CdMgSeTe2Zn in C2, #5 by rev-vdW-DF2 => orientationally averaged effective hole mass (harmonic average) 0.238 m0
CsHg2InSe4 in I222, #23 by AM05 => orientationally averaged effective hole mass (harmonic average) 1.445 m0
AcLaS3SeTl2 in Pm, #6 by DFT-r2SCAN => orientationally averaged effective hole mass (harmonic average) 0.425 m0, Γ-point frequency of the computational cell's topmost phonon branch 238.0 1/cm, alloy formation enthalpy from the P2/m parent compounds AcLaTl2Se4 and AcLaTl2S4 -1.092 meV/atom
PbRhTa in F-43m, #216 by DFT-r2SCAN => orientationally averaged effective hole mass (harmonic average) 0.533 m0
Sr2AuO2Br in R-3m by WC (remark: doubtful) => orientationally averaged effective hole mass (harmonic average) 5.804 m0
AsCdGe2MgP3 in P1, #1 by DFT-PBEsol => orientationally averaged effective hole mass (harmonic average) 0.204 m0, G_VRH 31.64 GPa, isotropic Young's modulus in the Voigt–Reuss–Hill (VRH) scheme 82.11 GPa, Γ-point frequency of the computational cell's topmost phonon branch 374.8 1/cm, alloy formation enthalpy from the C2 parent compounds Cd2Ge2P3As and Mg2Ge2P3As -1.546 meV/atom, Voigt-Reuss-Hill Poisson ratio ν_VRH 0.298
Cu2O3 in Fdd2, #43 by AK13 (remark: doubtful) => orientationally averaged effective hole mass (harmonic average) 8.608 m0
Mg4Nb2O9 in P63/m, #176 by r2SCAN+D3(BJ) (remark: doubtful) => orientationally averaged effective hole mass (harmonic average) 1.945 m0
GaHRbSb in P3m1, #156 by DFT-PBEsol => orientationally averaged effective hole mass (harmonic average) 0.106 m0, G_VRH 17.49 GPa, isotropic Young's modulus in the Voigt–Reuss–Hill (VRH) scheme 43.29 GPa, elastic modulus C11 72.76 GPa, elastic modulus C12 21.02 GPa
MgPb2S3SeSn in Pm, #6 by BLYP => orientationally averaged effective hole mass (harmonic average) 0.372 m0
PbSe2Te3Zn4 in R3m, #160 by r2SCAN+SOC => orientationally averaged effective hole mass (harmonic average) 0.273 m0
Li4SSe3 in P3m1, #156 by DFT-r2SCAN => orientationally averaged effective hole mass (harmonic average) 0.780 m0
Al3BAs2P2 in Fmm2 by HISS => orientationally averaged effective hole mass (harmonic average) 0.299 m0, G_VRH 65.20 GPa, isotropic Young's modulus in the Voigt–Reuss–Hill (VRH) scheme 161.3 GPa, Γ-point frequency of the computational cell's topmost phonon branch 650.4 1/cm, alloy formation enthalpy from the P-4m2 parent compounds B2AsP and Al2AsP 120.7 meV/atom, Voigt-Reuss-Hill Poisson ratio ν_VRH 0.237
NbO6Rb2Ta in Imm2, #44 by DFT-PBEsol (remark: doubtful) => orientationally averaged effective hole mass (harmonic average) 1.598 m0
PbCaS2 in R-3m by GLLB-SC => orientationally averaged effective hole mass (harmonic average) 0.406 m0
Al3As4In3Sb2 in Cm, #8 by HISS+SOC => orientationally averaged effective hole mass (harmonic average) 0.199 m0
AgInSe4Si in I-4, #82 by DFT-r2SCAN => orientationally averaged effective hole mass (harmonic average) 1.049 m0
AlBa2O6Ta in Fm-3m, #225 by HLE17 (remark: doubtful) => orientationally averaged effective hole mass (harmonic average) 1.411 m0
LaYSe4 in C2/m by MS1 (remark: doubtful) => orientationally averaged effective hole mass (harmonic average) 0.983 m0
Al2GaIn2P5 in I-4m2, #119 by r2SCAN+D3(BJ) => orientationally averaged effective hole mass (harmonic average) 0.278 m0
Pb2SnMgSe4 in Pm by WC => orientationally averaged effective hole mass (harmonic average) 0.479 m0
Li2NaO9Ta3 in P-3m1, #164 by r2SCAN+D3(BJ)-ATM => orientationally averaged effective hole mass (harmonic average) 1.682 m0
Be2CdSe5Zn2 in R3m, #160 by DFT-r2SCAN => orientationally averaged effective hole mass (harmonic average) 0.503 m0
AlN3Sc2 in Pmmm, #47 by DFT-r2SCAN => orientationally averaged effective hole mass (harmonic average) 0.350 m0, G_VRH 171.3 GPa, isotropic Young's modulus in the Voigt–Reuss–Hill (VRH) scheme 409.6 GPa, Voigt-Reuss-Hill Poisson ratio ν_VRH 0.196, aggregate compressional wave velocity VP 10.40 km/s
Mg2ZnAsClI2 in Pm by DFT (LDA) (remark: doubtful) => orientationally averaged effective hole mass (harmonic average) 0.346 m0
Hf2S2Se4Ti in P-1, #2 by optB88-vdW (remark: doubtful: the gap is so narrow that the bands may be inverted) => orientationally averaged effective hole mass (harmonic average) 0.304 m0
Cu2InAlSe2S2 in P1 by DFT-PBEsol => orientationally averaged effective hole mass (harmonic average) 0.386 m0, G_VRH 28.00 GPa, isotropic Young's modulus in the Voigt–Reuss–Hill (VRH) scheme 74.69 GPa, Γ-point frequency of the computational cell's topmost phonon branch 413.3 1/cm, alloy formation enthalpy from the I-4 parent compounds Cu2InAlS4 and Cu2InAlSe4 2.543 meV/atom, Voigt-Reuss-Hill Poisson ratio ν_VRH 0.334
Sc2In2AlN5 in R3m by DFT-r2SCAN => orientationally averaged effective hole mass (harmonic average) 0.575 m0
Br2Cl4HfNa2 in I4/m, #87 by AM05 (remark: doubtful) => orientationally averaged effective hole mass (harmonic average) 2.221 m0
GaInP3Y in P63mc, #186 by GAM => orientationally averaged effective hole mass (harmonic average) 0.375 m0
MgYNO in P4/mmm by DFT-r2SCAN (remark: doubtful) => orientationally averaged effective hole mass (harmonic average) 0.367 m0
InO3Y in R3c, #161 by DFT (LDA) => orientationally averaged effective hole mass (harmonic average) 1.953 m0, G_VRH 58.87 GPa, isotropic Young's modulus in the Voigt–Reuss–Hill (VRH) scheme 157.5 GPa, Γ-point frequency of the computational cell's topmost phonon branch 594.8 1/cm, Voigt-Reuss-Hill Poisson ratio ν_VRH 0.338, aggregate compressional wave velocity VP 6.156 km/s